Computed values

| compound | symmetry | system | method | EA [eV] |
|---|---|---|---|---|
| InGa2PSb2 (100) | I-4m2 | 8.5 Å thick layer | LAK | 4.05 |